DFT results

- CaNiSi3 (Cmmm): r2SCAN meta-GGA bulk modulus K 104 GPa